At the r²SCAN level, Cr3WSb8 (P422) (-1.2% biaxial strain in the (110) plane) (remark: without LO-TO splitting) shows a highest zone-center phonon frequency of 212 cm⁻¹. According to rVV10, monoclinic Bi3AsS2Se4 (Cm, No. 8) (remark: without LO-TO splitting) has a highest zone-center phonon frequency of 220 cm⁻¹.